DFT results

Q: What does r2SCAN meta-GGA give for the neutral point defect Sc_Y in yttrium scandium niobium germanide (YScNb2Ge2) [P4mm] (24-atom host supercell, chemical potentials taken from the elemental phases)?
A: The formation energy is 0.1 eV.

Task: estimate the r2SCAN meta-GGA result for As substituting for Se in BaAg2SiSe2Te2 [C2] (1 in 8).
Answer: substitution energy 1.5 eV

Task: estimate the r2SCAN meta-GGA result for a (010)-oriented surface of nickel tin antimonide (Ni3Sn2Sb2) [Cm] (8.1 Å thick film).
Answer: surface energy 0.9 J/m2

Q: What does mTASK give for Pb6STe5 [C2/m]?
A: The theoretical band gap is 1.7 eV.

Task: estimate the HSE06 hybrid DFT result for a (11-20)-oriented surface of Ba-Ir-In compound BaIrIn2 [R3m] (4.7 Å thick film).
Answer: work function 2.8 eV

Task: estimate the MS-B86bl result for cadmium mercury telluride (Cd2HgTe3) [Imm2].
Answer: theoretical band gap 0.3 eV

Q: What does r²SCAN+rVV10+SOC give for the point defect Ga_Al in scandium indium aluminum nitride (Sc4InAlN6) [P2/m] (1 out of 4) (remark: doubtful: it includes the strain energy of another functional's geometry)?
A: The substitution energy is 2.1 eV.

Q: What does r²SCAN+D3(BJ) give for the neutral point defect Hf_Zr in Hf2ZrS4Te2 [P3m1] (36-atom host supercell)?
A: The density of states within about 0.4 eV of the Fermi level is 0.202 states/eV per atom.

Q: What does SevenNet-l3i5 (machine-learned potential) give for Cr4AlGeC2 [P-6m2] (remark: without LO-TO splitting)?
A: The highest zone-center phonon is 582 cm-1.

Task: estimate the r2SCAN meta-GGA result for a (11-20)-oriented surface of beryllium hafnium silicide (BeHfSi) [P6_3/mmc] (9.2 Å thick film).
Answer: surface energy 2.4 J/m2

Q: What does SG4 give for Ni3AuO [Pm-3m]?
A: The density of states within about 0.4 eV of the Fermi level is 1.397 states/eV per atom.

Q: What does rVV10 give for a (110)-oriented surface of platinum nickel antimonide (PtNiSb4) [P2/m] (12.6 Å thick film) (remark: doubtful: it includes the strain energy of another functional's geometry)?
A: The surface energy is 0.8 J/m2.

Q: What does SOGGA give for the neutral point defect Au_Mg in Sr-Mg-Sc-Au compound SrMg2ScAu4 [R-3m] (32-atom host supercell, chemical potentials taken from the elemental phases)?
A: The formation energy is 0.4 eV.

Task: estimate the PET-OMat-S (machine-learned potential) result for the point defect B_C in hafnium carbide (Hf6C) [P-31m] (1 out of 4).
Answer: substitution energy 1.5 eV

Task: estimate the DFT (PBEsol) result for the point defect Al_Ge (4-fold site) in calcium copper platinum germanide (Ca2Cu4PtGe3) [C222] (1 out of 9).
Answer: substitution energy -0.4 eV

Task: estimate the rVV10 result for zirconium molybdenum sulfide (ZrMoS4) [P-3m1].
Answer: density of states within about 0.4 eV of the Fermi level 0.251 states/eV per atom